Relaxed structures from a DFT study of Ge on Si's site at the C core of the Frank partial of vacancy type in SiC (P63mc)

They can include metastable forms and reference structures, such as a clean host or a free molecule. Learned potentials proposed many of the starting structures, and made any amorphous part.

The defect in the dipole's cell (C360GeSi359, charge +1, net moment 1 μB), relaxed in r2SCAN:
720
Lattice="15.9459 -19.0004 0.0069 16.0182 19.0004 0.1043 0 0 12.3107" pbc="T T T"
C 15.936 -9.074 0.031
Si 19.473 -8.435 0.049
C 21.252 -8.997 0.052
C 14.198 -6.488 0.051
C 19.482 -6.547 0.072
Si 15.985 -5.931 0.069
Si 21.237 -5.866 0.075
C 16.033 -4.06 0.106
C 21.254 -4 0.095
C 10.719 -3.711 0.079
Si 17.798 -3.439 0.111
Si 12.558 -3.341 0.109
C 8.991 2.869 0.117
Si 21.25 3.989 0.147
C 10.689 5.607 0.116
Si 7.114 5.75 0.065
C 16.011 5.929 0.124
C 21.276 5.85 0.107
Si 12.461 6.378 0.119
Si 17.772 6.57 0.116
C 7.126 7.654 0.064
C 12.468 8.254 0.097
C 17.768 8.462 0.091
Si 10.66 8.683 0.087
Si 15.992 9.078 0.091
C 10.662 10.562 0.065
C 17.876 -1.566 0.152
C 12.694 -1.513 0.19
Si 10.99 -0.872 0.249
Si 16.138 -0.936 0.163
Si 21.361 -0.915 0.152
C 16.129 0.929 0.195
Si 14.397 1.551 0.209
Si 19.543 1.55 0.224
C 14.296 3.409 0.163
C 19.494 3.421 0.157
Si 10.74 3.754 0.154
Si 16.036 4.057 0.154
C 11.049 0.915 0.295
C 21.278 0.915 0.306
Si 9.24 1.044 0.396
Si 6.33 0.248 1.22
C 4.489 -0.356 1.348
C 25.258 0.46 1.345
C 8 -3.326 1.411
C 2.625 -2.901 1.443
Si 4.452 -2.31 1.417
Si 0.783 0.325 1.425
C 16.779 -16.752 1.468
C 18.615 -14.199 1.518
C 13.232 -14.037 1.499
Si 15.029 -13.487 1.512
Si 20.401 -13.515 1.546
C 15.041 -11.57 1.542
C 9.73 -11.099 1.518
Si 13.285 -10.823 1.536
C 7.944 -8.39 1.501
Si 11.516 -8.15 1.539
C 6.165 -5.677 1.475
Si 7.971 -5.236 1.462
Si 24.229 -1.104 1.539
C 30.89 -0.306 1.536
Si 27.184 0.532 1.478
C 6.346 2.288 1.474
Si 2.657 2.881 1.468
C 20.4 -11.588 1.573
Si 18.606 -10.995 1.561
C 18.598 -9.097 1.581
C 13.267 -8.93 1.555
C 23.924 -8.748 1.6
Si 16.83 -8.457 1.577
Si 22.118 -8.306 1.596
C 16.846 -6.568 1.605
C 22.118 -6.439 1.611
C 11.524 -6.267 1.559
Si 18.612 -5.938 1.615
Si 13.344 -5.835 1.593
Si 23.865 -5.712 1.601
C 18.649 -4.065 1.643
C 13.403 -3.984 1.642
C 23.844 -3.892 1.598
Si 20.399 -3.405 1.643
Si 9.817 -3.023 1.617
Si 25.497 -2.977 1.592
C 29.107 -2.933 1.566
C 27.364 2.521 1.562
Si 29.185 3.027 1.574
Si 8.035 3.314 1.629
Si 23.878 3.8 1.577
C 8.027 5.218 1.617
C 23.932 5.646 1.588
Si 25.753 6.003 1.601
Si 9.778 6.101 1.646
Si 20.415 6.507 1.643
C 9.796 7.981 1.628
Si 7.981 8.376 1.605
C 15.123 8.422 1.635
C 20.417 8.39 1.621
Si 23.993 8.72 1.608
Si 13.33 8.943 1.631
Si 18.655 9.076 1.625
C 13.319 10.841 1.608
C 18.64 10.975 1.606
Si 11.51 11.299 1.602
Si 22.201 11.41 1.601
Si 16.857 11.633 1.604
C 11.495 13.213 1.589
C 16.84 13.556 1.582
Si 13.215 14.088 1.581
Si 18.636 14.172 1.575
Si 14.967 16.755 1.554
Si 15.189 -3.42 1.652
C 15.281 -1.555 1.7
C 20.493 -1.545 1.684
Si 13.558 -0.916 1.727
Si 18.735 -0.938 1.695
Si 16.964 1.562 1.733
C 11.681 3.321 1.705
C 16.897 3.438 1.696
C 22.093 3.359 1.691
Si 13.416 3.992 1.697
Si 18.644 4.055 1.692
C 13.372 5.841 1.663
C 18.641 5.931 1.658
Si 15.128 6.537 1.659
C 9.937 -1.184 1.818
C 13.572 0.925 1.758
C 18.699 0.927 1.753
Si 11.838 1.51 1.808
Si 22.169 1.513 1.883
C 8.765 -0.106 2.063
C 7.304 -0.572 2.574
Si 24.479 1.275 2.831
Si 7.178 -2.527 2.896
Si 3.555 0.31 2.919
C 14.038 -16.691 3.003
Si 15.868 -16.096 3.012
C 15.911 -14.172 3.046
Si 12.38 -13.297 3.043
Si 8.848 -7.856 3.039
C 8.836 -5.955 3.017
Si 5.311 -4.953 3.007
C 5.344 -3.003 2.966
C 1.715 -0.324 2.954
C 28.058 -0.269 3.039
C 3.583 2.239 2.998
Si 5.395 2.916 3.023
Si 17.708 -13.554 3.061
C 17.716 -11.636 3.093
C 12.383 -11.384 3.07
Si 15.941 -10.969 3.087
Si 21.263 -10.883 3.12
Si 10.637 -10.571 3.06
C 15.936 -9.074 3.109
C 21.252 -8.997 3.129
C 10.601 -8.679 3.071
Si 14.18 -8.367 3.101
Si 19.473 -8.435 3.126
Si 24.798 -8.041 3.14
C 14.199 -6.489 3.129
C 24.799 -6.171 3.138
Si 15.985 -5.931 3.147
Si 10.664 -5.578 3.097
Si 26.52 -5.269 3.134
C 10.713 -3.709 3.15
Si 22.992 -3.317 3.136
C 26.493 -3.339 3.128
Si 28.155 -2.334 3.1
C 23.157 -1.421 3.11
Si 29.956 0.356 3.072
C 24.698 3.093 3.095
Si 26.543 3.325 3.111
C 5.381 4.872 3.077
C 26.601 5.247 3.135
Si 7.114 5.75 3.142
Si 23.074 6.328 3.139
C 7.126 7.653 3.141
C 23.076 8.202 3.145
C 10.662 10.562 3.143
C 21.303 10.845 3.143
C 15.973 10.981 3.147
Si 14.174 11.553 3.142
Si 19.537 11.584 3.141
C 14.146 13.494 3.122
C 19.527 13.506 3.119
Si 15.926 14.187 3.117
C 15.901 16.118 3.095
Si 17.723 16.75 3.084
C 19.482 -6.547 3.15
Si 21.237 -5.866 3.153
C 16.035 -4.06 3.184
C 21.254 -4 3.173
Si 17.799 -3.439 3.189
Si 12.555 -3.341 3.184
C 17.876 -1.566 3.229
Si 16.138 -0.936 3.24
Si 21.361 -0.915 3.229
C 8.991 2.869 3.195
C 14.296 3.409 3.241
C 19.494 3.421 3.235
Si 10.74 3.754 3.231
Si 21.25 3.989 3.225
Si 16.036 4.057 3.232
C 10.689 5.607 3.193
C 16.011 5.93 3.201
C 21.276 5.85 3.184
Si 12.461 6.378 3.197
Si 17.772 6.571 3.193
C 12.468 8.254 3.174
C 17.768 8.463 3.169
Si 10.66 8.683 3.164
Si 21.321 8.954 3.156
Si 15.992 9.078 3.169
C 12.693 -1.513 3.267
Si 10.989 -0.872 3.326
C 16.129 0.929 3.272
Si 14.397 1.551 3.286
Si 19.543 1.55 3.302
C 11.047 0.915 3.372
C 21.278 0.915 3.383
Si 9.239 1.045 3.475
Si 6.328 0.249 4.297
C 4.488 -0.356 4.426
C 25.258 0.46 4.423
C 16.779 -16.752 4.545
Si 7.971 -5.235 4.536
C 8 -3.325 4.472
C 2.625 -2.901 4.521
Si 4.452 -2.31 4.495
Si 0.781 0.325 4.502
Si 2.656 2.882 4.545
C 18.615 -14.199 4.596
C 13.232 -14.037 4.577
Si 15.029 -13.487 4.59
Si 20.401 -13.514 4.622
C 15.041 -11.57 4.62
C 9.73 -11.099 4.595
Si 18.605 -10.995 4.639
Si 13.285 -10.823 4.614
C 13.267 -8.93 4.633
C 7.944 -8.389 4.577
Si 11.516 -8.15 4.616
C 11.523 -6.266 4.635
C 6.165 -5.676 4.553
C 29.107 -2.933 4.643
Si 24.229 -1.104 4.616
C 30.89 -0.306 4.614
Si 27.184 0.532 4.556
C 6.346 2.289 4.551
C 27.364 2.521 4.639
Si 14.967 16.755 4.63
C 20.4 -11.588 4.65
C 18.598 -9.097 4.659
C 23.924 -8.748 4.678
Si 16.83 -8.457 4.655
Si 22.118 -8.306 4.673
C 16.846 -6.568 4.683
C 22.118 -6.439 4.688
Si 18.612 -5.938 4.692
Si 13.344 -5.835 4.67
Si 23.865 -5.712 4.678
C 18.649 -4.065 4.721
C 13.404 -3.984 4.717
C 23.844 -3.892 4.676
Si 15.189 -3.42 4.728
Si 20.399 -3.405 4.72
Si 9.817 -3.022 4.69
Si 25.497 -2.977 4.67
Si 29.185 3.027 4.652
Si 8.035 3.315 4.707
Si 23.878 3.8 4.655
C 8.027 5.218 4.694
C 23.932 5.646 4.666
C 13.372 5.841 4.741
C 18.641 5.931 4.736
Si 25.753 6.003 4.678
Si 9.778 6.101 4.724
Si 15.128 6.537 4.736
Si 20.415 6.507 4.721
C 9.796 7.981 4.706
Si 7.981 8.376 4.682
C 15.123 8.422 4.712
C 20.417 8.39 4.699
Si 23.993 8.72 4.685
Si 13.33 8.943 4.709
Si 18.655 9.076 4.703
C 13.318 10.841 4.685
C 18.64 10.976 4.684
Si 11.51 11.299 4.679
Si 22.201 11.411 4.679
Si 16.857 11.632 4.681
C 11.495 13.213 4.666
C 16.84 13.556 4.66
Si 13.215 14.088 4.658
Si 18.636 14.172 4.653
C 15.28 -1.555 4.777
C 20.493 -1.545 4.762
Si 13.557 -0.916 4.804
Si 18.735 -0.938 4.773
C 13.572 0.926 4.834
C 18.699 0.927 4.83
Si 16.964 1.562 4.811
C 11.681 3.321 4.782
C 16.897 3.438 4.774
C 22.093 3.359 4.768
Si 13.416 3.992 4.774
Si 18.644 4.055 4.769
C 9.937 -1.183 4.896
Si 11.838 1.51 4.885
Si 22.169 1.513 4.961
C 8.766 -0.101 5.139
C 7.304 -0.57 5.65
Si 24.479 1.275 5.909
C 5.345 -3.003 6.044
Si 7.18 -2.528 5.961
C 1.713 -0.324 6.031
Si 3.552 0.31 5.995
C 14.039 -16.691 6.081
Si 15.868 -16.096 6.09
C 15.911 -14.172 6.124
Si 17.709 -13.554 6.139
Si 12.381 -13.297 6.121
C 12.383 -11.384 6.148
Si 10.637 -10.571 6.137
C 10.602 -8.679 6.148
Si 8.849 -7.857 6.115
C 8.838 -5.958 6.091
Si 5.31 -4.953 6.085
C 28.058 -0.27 6.117
Si 29.956 0.356 6.15
C 3.582 2.24 6.075
Si 5.392 2.921 6.098
C 17.716 -11.636 6.17
Si 15.941 -10.969 6.164
Si 21.263 -10.883 6.198
C 15.936 -9.074 6.187
C 21.252 -8.997 6.207
Si 14.179 -8.367 6.179
Si 19.473 -8.435 6.204
Si 24.798 -8.041 6.218
C 14.198 -6.488 6.207
C 19.482 -6.547 6.228
C 24.799 -6.171 6.216
Si 15.985 -5.931 6.225
Si 21.237 -5.866 6.23
Si 10.665 -5.578 6.173
Si 26.52 -5.269 6.212
C 10.72 -3.709 6.222
Si 22.992 -3.317 6.214
C 26.493 -3.339 6.206
Si 28.156 -2.334 6.177
C 23.157 -1.421 6.188
C 24.698 3.093 6.172
Si 26.543 3.325 6.189
C 5.379 4.875 6.153
C 26.601 5.248 6.213
Si 7.114 5.751 6.22
Si 23.074 6.328 6.217
C 7.126 7.654 6.219
C 23.076 8.203 6.223
C 17.768 8.462 6.246
Si 10.66 8.683 6.242
Si 21.321 8.954 6.233
Si 15.991 9.078 6.246
C 10.662 10.562 6.22
C 21.303 10.846 6.221
C 15.973 10.981 6.224
Si 14.173 11.552 6.22
Si 19.536 11.584 6.219
C 14.145 13.494 6.2
C 19.527 13.506 6.197
Si 15.925 14.187 6.194
C 15.898 16.117 6.171
Si 17.718 16.749 6.159
C 16.033 -4.06 6.262
C 21.254 -4 6.251
Si 17.798 -3.439 6.267
Si 12.558 -3.34 6.259
C 17.876 -1.566 6.307
C 12.693 -1.512 6.345
Si 16.138 -0.936 6.318
Si 21.361 -0.915 6.307
C 16.129 0.929 6.35
C 8.991 2.871 6.272
C 14.296 3.409 6.318
C 19.494 3.421 6.313
Si 10.74 3.755 6.309
Si 21.25 3.989 6.303
Si 16.036 4.057 6.309
C 10.689 5.607 6.271
C 16.011 5.929 6.279
C 21.276 5.85 6.262
Si 12.461 6.378 6.275
Si 17.772 6.57 6.271
C 12.468 8.254 6.252
Si 10.988 -0.871 6.403
C 11.049 0.916 6.448
Si 14.396 1.551 6.364
Si 19.543 1.55 6.379
C 21.278 0.915 6.461
Si 9.242 1.048 6.552
Si 6.317 0.269 7.364
C 8.025 -3.343 7.505
C 4.485 -0.356 7.502
C 25.258 0.46 7.501
C 16.779 -16.752 7.623
C 6.163 -5.676 7.632
Si 7.972 -5.241 7.608
C 2.616 -2.902 7.594
Si 4.438 -2.313 7.567
Si 0.782 0.325 7.58
Si 27.184 0.532 7.633
C 6.341 2.298 7.624
Si 2.656 2.882 7.623
C 18.615 -14.199 7.674
C 13.232 -14.037 7.655
Si 15.029 -13.487 7.667
Si 20.401 -13.514 7.701
C 15.041 -11.569 7.697
C 20.4 -11.588 7.728
C 9.73 -11.098 7.673
Si 18.605 -10.995 7.716
Si 13.285 -10.823 7.691
C 18.598 -9.097 7.736
C 13.266 -8.93 7.71
Si 16.83 -8.457 7.733
C 7.945 -8.388 7.655
Si 11.515 -8.149 7.694
C 11.522 -6.265 7.713
Si 13.343 -5.834 7.748
Si 25.497 -2.978 7.747
C 29.108 -2.934 7.721
Si 24.229 -1.104 7.694
C 30.89 -0.306 7.692
C 27.364 2.521 7.717
Si 29.185 3.027 7.729
Si 23.878 3.8 7.733
C 23.932 5.647 7.743
C 11.495 13.213 7.744
C 16.837 13.554 7.737
Si 13.215 14.088 7.735
Si 18.632 14.169 7.73
Si 14.967 16.754 7.708
C 23.924 -8.748 7.756
Si 22.118 -8.306 7.751
C 16.845 -6.568 7.76
C 22.118 -6.439 7.766
Si 18.612 -5.938 7.77
Si 23.866 -5.712 7.756
C 18.648 -4.065 7.799
C 13.401 -3.983 7.795
C 23.845 -3.892 7.753
Si 15.187 -3.42 7.807
Si 20.399 -3.405 7.798
Si 9.825 -3.02 7.759
C 20.493 -1.545 7.84
Si 8.034 3.317 7.783
C 22.093 3.359 7.846
Si 18.644 4.055 7.847
C 8.027 5.219 7.772
C 13.372 5.841 7.818
C 18.641 5.931 7.814
Si 25.753 6.003 7.756
Si 9.778 6.101 7.801
Si 15.128 6.537 7.814
Si 20.415 6.507 7.798
C 9.796 7.981 7.783
Si 7.981 8.376 7.76
C 15.123 8.422 7.79
C 20.417 8.39 7.776
Si 23.994 8.721 7.763
Si 13.33 8.943 7.786
Si 18.654 9.075 7.78
C 13.319 10.841 7.763
C 18.639 10.973 7.76
Si 11.51 11.299 7.757
Si 22.201 11.411 7.757
Si 16.856 11.632 7.758
C 15.28 -1.555 7.855
Si 13.557 -0.916 7.882
Si 18.735 -0.938 7.85
C 13.572 0.926 7.912
C 18.699 0.927 7.908
Si 16.963 1.562 7.888
C 11.681 3.321 7.86
C 16.897 3.438 7.852
Si 13.416 3.992 7.852
C 9.933 -1.178 7.974
Si 11.839 1.511 7.963
Si 22.169 1.513 8.038
C 8.771 -0.074 8.21
C 7.304 -0.488 8.73
Si 24.479 1.275 8.987
C 5.281 -3.025 9.122
Ge 7.18 -2.503 9.062
C 1.715 -0.324 9.11
Si 3.554 0.31 9.075
C 14.039 -16.691 9.159
Si 15.869 -16.096 9.168
C 15.912 -14.172 9.201
Si 17.709 -13.554 9.216
Si 12.38 -13.297 9.199
C 17.716 -11.636 9.248
C 12.383 -11.383 9.225
Si 15.941 -10.969 9.242
Si 10.637 -10.57 9.215
C 10.601 -8.678 9.226
Si 8.848 -7.854 9.194
C 8.834 -5.952 9.172
Si 5.299 -4.962 9.162
C 28.058 -0.27 9.195
Si 29.956 0.356 9.228
C 3.583 2.24 9.153
Si 5.394 2.919 9.178
C 24.698 3.093 9.25
C 5.38 4.874 9.232
Si 17.719 16.749 9.239
Si 21.263 -10.883 9.276
C 15.936 -9.074 9.264
C 21.252 -8.997 9.285
Si 14.179 -8.367 9.257
Si 19.473 -8.435 9.282
Si 24.798 -8.041 9.296
C 14.197 -6.488 9.284
C 19.482 -6.547 9.305
C 24.8 -6.171 9.294
Si 15.984 -5.931 9.302
Si 21.237 -5.866 9.308
Si 10.663 -5.577 9.251
Si 26.52 -5.269 9.29
C 16.033 -4.06 9.339
C 21.254 -4.001 9.328
C 10.711 -3.707 9.303
Si 17.798 -3.439 9.344
Si 12.554 -3.34 9.338
Si 22.992 -3.317 9.291
C 26.493 -3.339 9.283
Si 28.156 -2.334 9.255
C 23.157 -1.421 9.265
Si 26.543 3.325 9.266
C 26.601 5.248 9.29
C 10.689 5.607 9.349
Si 7.114 5.75 9.298
C 21.276 5.85 9.34
Si 23.074 6.328 9.294
Si 17.772 6.57 9.349
C 7.126 7.654 9.297
C 23.076 8.204 9.3
C 12.468 8.254 9.33
C 17.768 8.462 9.324
Si 10.66 8.683 9.32
Si 21.32 8.953 9.311
Si 15.992 9.078 9.324
C 10.663 10.562 9.298
C 21.301 10.844 9.298
C 15.973 10.981 9.302
Si 14.173 11.552 9.298
Si 19.533 11.58 9.296
C 14.145 13.494 9.278
C 19.518 13.498 9.274
Si 15.925 14.187 9.273
C 15.899 16.117 9.251
C 17.876 -1.566 9.385
C 12.692 -1.512 9.422
Si 16.138 -0.936 9.396
Si 21.361 -0.915 9.385
C 16.129 0.929 9.428
Si 14.397 1.551 9.442
C 8.99 2.873 9.351
C 14.296 3.409 9.396
C 19.494 3.421 9.39
Si 10.74 3.755 9.387
Si 21.25 3.989 9.38
Si 16.036 4.057 9.387
C 16.011 5.929 9.357
Si 12.461 6.378 9.352
Si 10.988 -0.871 9.481
C 11.052 0.917 9.529
C 21.278 0.915 9.539
Si 19.543 1.55 9.457
Si 9.246 1.051 9.632
Si 6.335 0.265 10.455
C 4.492 -0.354 10.58
C 25.258 0.46 10.578
C 16.78 -16.752 10.701
C 13.232 -14.037 10.732
Si 15.029 -13.487 10.745
C 7.945 -8.388 10.734
C 6.162 -5.678 10.707
Si 7.972 -5.247 10.702
C 8.024 -3.354 10.696
C 2.617 -2.901 10.68
Si 4.439 -2.311 10.655
Si 0.782 0.325 10.658
Si 27.184 0.532 10.711
C 6.345 2.294 10.709
Si 2.657 2.881 10.701
C 18.615 -14.199 10.751
Si 20.401 -13.514 10.779
C 15.041 -11.569 10.775
C 20.4 -11.588 10.806
C 9.73 -11.098 10.751
Si 18.606 -10.995 10.794
Si 13.285 -10.823 10.769
C 18.598 -9.097 10.814
C 13.266 -8.93 10.788
C 23.924 -8.748 10.833
Si 16.83 -8.457 10.81
Si 22.118 -8.306 10.829
Si 11.515 -8.149 10.772
C 16.845 -6.568 10.838
C 22.118 -6.439 10.844
C 11.521 -6.265 10.791
Si 18.612 -5.938 10.848
Si 13.342 -5.834 10.826
Si 23.866 -5.712 10.834
C 23.845 -3.892 10.831
Si 25.497 -2.977 10.825
C 29.108 -2.933 10.799
Si 24.229 -1.104 10.772
C 30.89 -0.306 10.769
C 27.364 2.521 10.795
Si 29.185 3.027 10.807
Si 23.878 3.8 10.81
C 23.932 5.647 10.821
Si 25.753 6.003 10.834
Si 7.981 8.376 10.838
Si 23.993 8.721 10.841
C 13.319 10.841 10.841
C 18.639 10.973 10.84
Si 11.51 11.299 10.835
Si 22.199 11.41 10.834
Si 16.856 11.632 10.837
C 11.495 13.213 10.822
C 16.837 13.555 10.816
Si 13.215 14.088 10.813
Si 18.633 14.17 10.809
Si 14.967 16.754 10.787
C 18.648 -4.065 10.876
C 13.4 -3.983 10.873
Si 15.187 -3.42 10.884
Si 20.399 -3.405 10.876
Si 9.829 -3.025 10.858
C 15.28 -1.555 10.933
C 20.493 -1.545 10.917
Si 18.735 -0.938 10.928
Si 8.034 3.317 10.863
C 11.682 3.321 10.938
C 16.897 3.438 10.929
C 22.093 3.359 10.924
Si 13.416 3.992 10.93
Si 18.644 4.055 10.925
C 8.027 5.22 10.85
C 13.372 5.841 10.896
C 18.641 5.931 10.891
Si 9.778 6.101 10.879
Si 15.128 6.537 10.892
Si 20.415 6.507 10.876
C 9.796 7.981 10.861
C 15.123 8.422 10.868
C 20.417 8.39 10.854
Si 13.33 8.943 10.864
Si 18.654 9.075 10.859
Si 13.557 -0.916 10.959
C 13.573 0.925 10.991
C 18.699 0.927 10.986
Si 11.84 1.51 11.042
Si 16.964 1.562 10.966
C 9.941 -1.184 11.05
Si 22.169 1.513 11.116
C 8.769 -0.105 11.296
C 7.305 -0.572 11.804
Si 7.18 -2.528 12.144
Si 24.479 1.275 12.064
C 14.039 -16.691 12.236
Si 15.869 -16.096 12.245
Si 5.31 -4.954 12.239
C 5.344 -3.003 12.199
C 1.715 -0.324 12.187
Si 3.556 0.31 12.151
C 3.583 2.239 12.231
C 15.911 -14.172 12.279
Si 17.709 -13.554 12.294
Si 12.381 -13.297 12.276
C 17.716 -11.637 12.326
C 12.383 -11.384 12.303
Si 15.941 -10.969 12.32
Si 10.637 -10.571 12.293
C 10.602 -8.679 12.304
Si 14.179 -8.367 12.334
Si 8.849 -7.858 12.274
C 8.837 -5.96 12.255
Si 10.665 -5.579 12.332
Si 28.156 -2.334 12.333
C 23.157 -1.421 12.343
C 28.058 -0.27 12.272
Si 29.956 0.356 12.305
Si 5.395 2.918 12.257
C 24.698 3.093 12.328
Si 26.543 3.325 12.344
C 5.38 4.873 12.311
C 15.898 16.117 12.33
Si 17.719 16.749 12.319
Si 21.263 -10.884 12.354
Si 24.798 -8.041 12.374
C 24.8 -6.171 12.372
Si 26.52 -5.269 12.367
Si 22.992 -3.317 12.369
C 26.493 -3.339 12.361
C 26.601 5.248 12.368
Si 23.074 6.328 12.372
C 23.076 8.203 12.378
Si 21.32 8.953 12.389
C 21.302 10.845 12.376
C 15.973 10.981 12.38
Si 14.173 11.552 12.375
Si 19.536 11.584 12.374
C 14.145 13.494 12.356
C 19.526 13.506 12.352
Si 15.925 14.187 12.351
